Computed values

[r²SCAN shifted to the HSE06 gap] rubidium plutonium oxide Rb₃PuO₄ [P2/c, monoclinic]: real part of the refractive index at 589 nm with the electric field 16° off the a axis = 1.80, n (λ = 589 nm, E at 25° to b) = 1.91, refractive index at 589 nm at 38° to the c axis = 1.96
[r²SCAN+rVV10] Rb4PdP2Se8 [P-1]: formation energy = -0.85 eV/atom
[r2SCAN meta-GGA] intermetallic Sr₃Ca₄Ag₄ [Immm, orthorhombic]: reflectivity (450 nm) = 60 %, reflectivity (550 nm) = 70 %, reflectivity (633 nm) = 76 %, reflectivity (650 nm) = 77 %
[r²SCAN+rVV10] blue vitriol (CuSO₄·5H₂O): elastic stiffness constant C44 = 13.3 GPa, elastic stiffness constant C55 = 18.5 GPa, elastic stiffness constant C66 = 20.7 GPa, elastic stiffness constant C14 = 1.1 GPa, elastic stiffness constant C15 = -1.9 GPa, elastic stiffness constant C16 = 3.9 GPa
[r²SCAN+U] MnSb₃(PO₄)₆ [P1, triclinic]: elastic stiffness constant C11 = 126 GPa, elastic stiffness constant C12 = 31.0 GPa, elastic stiffness constant C13 = 53.6 GPa, elastic stiffness constant C22 = 126 GPa, elastic stiffness constant C23 = 54.7 GPa, elastic stiffness constant C33 = 119 GPa
[r2SCAN meta-GGA] calcium iridium oxide Ca₂Ir₃O₉ [Im-3, cubic]: Fermi-level density of states g(EF) in the presence of SOC = 0.51 per eV per atom, cohesive energy including spin-orbit coupling = 5.07 eV/atom
[r2SCAN meta-GGA] uranium iron hydride UFeH₆ [C2/m, monoclinic]: NN Fe–H separation = 1.55 Å, NN U–H separation = 2.28 Å
[r2SCAN meta-GGA] NaSnClF₂ [P2₁/m, monoclinic]: hole eff. mass (12° from [10−1]) = 0.86 m_0, effective hole mass parallel to b = 3.2 m_0, hole eff. mass (2° from [101]) = 4.8 m_0
[r2SCAN meta-GGA] ZrPdZnAl [F-43m]: NN Pd–Al separation = 2.77 Å, NN Zr–Zn separation = 2.77 Å
[r2SCAN meta-GGA] Mg2Ga9Al [P4/mmm]: Ga 4s orbital occupancy per atom = 1.3, gallium 4s band centre (filled states only, Fermi level at zero) = -5.58 eV, Ga 4p orbital occupancy per atom = 2.1, gallium 4p band centre (filled states only, Fermi level at zero) = -4.14 eV, Al 3p orbital occupancy per atom = 1.8, aluminum 3p band centre (filled states only, Fermi level at zero) = -5.11 eV
[r²SCAN+SOC] intermetallic Cs₂LiInBi₂ [Ibam, orthorhombic]: valence-band spin splitting = 0.00 meV, VB spin-splitting coefficient α = 0.00 eV Å, spin-splitting energy ΔE (CB) = 0.00 meV, coefficient α of the linear-in-k spin splitting in the conduction band = 0.00 eV Å
[r2SCAN meta-GGA] BaNiZn11 [C2/m]: average QTAIM charge of Ba = 1.09 e, average QTAIM charge of Ni = -0.38 e, average QTAIM charge of Zn = -0.06 e
[r2SCAN meta-GGA] pyrite-type CdS₂ [Pa-3, cubic]: Cd 4d orbital occupancy per atom = 10, band center ε_4d − E_VBM of occupied Cd states = -8.50 eV, S 3p orbital occupancy per atom = 4.7, band center ε_3p − E_VBM of occupied S states = -3.64 eV
[r2SCAN meta-GGA] intermetallic La₈AuIn₂ [C2/m, monoclinic]: NN La–Au separation = 3.11 Å, nearest-neighbour La–La distance = 3.23 Å, NN La–In separation = 3.36 Å
[r²SCAN+rVV10] B1 plutonium monoantimonide: wavelength of the dip in R(λ) = 480 nm, reflectance at the dip minimum = 32 %
[HSE06 hybrid DFT] Ba₃Al₁₀GeO₂₀ [C2/m, monoclinic]: calculated energy gap = 6.27 eV
[r2SCAN meta-GGA] intermetallic CrRh₄ZnGa₂ [P4/mmm, tetragonal]: average volume per atom = 13.4 Å^3/atom
[r²SCAN+rVV10] lithium thallium protactinium telluride LiTlPaTe₃ [P2₁/m, monoclinic]: magnitude of the Pa spin magnetic moment with spin-orbit coupling = 0.95 μ_B
[r2SCAN meta-GGA] calcium aluminum ruthenium oxide Ca₂AlRuO₆ [C2/m, monoclinic]: G = 88.2 GPa, elastic modulus = 229 GPa, Poisson coefficient = 0.30, theoretical density = 4.71 g cm⁻³, bulk modulus −V(∂P/∂V) = 191 GPa, A^U = 0.40
[r²SCAN+rVV10] C16H12ClFO2S [P-1]: Vzz at the S nucleus = -19.5 ×10²¹ V/m², asymmetry parameter of the electric field gradient at S = 0.20, magnitude of the S quadrupole coupling constant = 32.8 MHz, highest-frequency S NQR line = 16.5 MHz, Vzz at the Cl nucleus = 34.7 ×10²¹ V/m², asymmetry parameter of the electric field gradient at Cl = 0.08
[r2SCAN meta-GGA] yttrium gold sulfide Y₇AuS₅ [Cmcm, orthorhombic]: average volume per atom = 22.7 Å^3/atom
[r²SCAN+U+rVV10] cesium indium titanium bromide Cs₂InTiBr₆ [C2/m, monoclinic]: effective density of states for holes at T = 300 K = 1.6e+20 per cm³, energy separation to the next valence band of the same spin = 0.00 eV, energy offset to the valence-band maximum of the other spin channel = 0.00 eV
[r²SCAN+rVV10] SrSb₂F₁₂ [C2, monoclinic]: bulk/shear modulus ratio = 2.90, speed of sound (longitudinal) = 2.42 km/s, shear wave velocity = 1.18 km/s, Debye velocity = 1.32 km/s, Debye temperature θD = 160 K, amorphous limit of the lattice thermal conductivity = 0.44 W m-1 K-1
[r²SCAN+rVV10] C₅H₉CuNO₅ [P-1, triclinic]: energy above hull (E_hull) = 197 meV/atom, E_coh = 4.51 eV/atom, theoretical density = 1.97 g cm⁻³
[r2SCAN meta-GGA] Ba2MoO3F4 [Cc]: mean Ba Bader volume = 23.3 Å3, mean Mo Bader volume = 8.6 Å3, mean O Bader volume = 14.2 Å3, mean F Bader volume = 14.7 Å3
[r2SCAN meta-GGA] AgGeF₅ [C2/c, monoclinic]: hole effective mass at 8° from the normal to the ab plane = 20 m_0, effective hole mass parallel to b = 25 m_0, effective mass of holes at 8° to the a-axis = 48 m_0
[r²SCAN+U] MnFe5(PO4)6 [P1]: Vzz at the Mn nucleus = -8.91 ×10²¹ V/m², asymmetry parameter of the electric field gradient at Mn = 0.27, magnitude of the Mn quadrupole coupling constant = 71.1 MHz, highest-frequency Mn NQR line = 21.0 MHz
[r²SCAN shifted to the HSE06 gap] strontium yttrium silver sulfide SrYAgS₃ [C2/m, monoclinic]: real part of the refractive index at 589 nm with the electric field 5° off the a axis = 2.53, refractive index at 589 nm for light polarized nearly perpendicular to the ab plane = 2.58, n (E ∥ b, λ = 589 nm) = 2.59
[r²SCAN+rVV10] thallium protactinium telluride Tl₃PaTe₄ [Cmmm, orthorhombic]: effective mass of electrons = 6.20 m_0
[r²SCAN+U] lanthanum plutonium oxide La₃PuO₆ [R-3, rhombohedral]: Vzz at the La nucleus = -14.4 ×10²¹ V/m², asymmetry parameter of the electric field gradient at La = 0.37, magnitude of the La quadrupole coupling constant = 71.8 MHz, highest-frequency La NQR line = 15.2 MHz
[r²SCAN+rVV10] yttrium gallium antimonide Y₅Ga₂Sb₂ [Cmce, orthorhombic]: formation energy = -1.02 eV/atom
[HSE06 hybrid DFT] potassium cerium boride KCeB₁₂ [Fm-3m, cubic]: calculated energy gap = 0.00 eV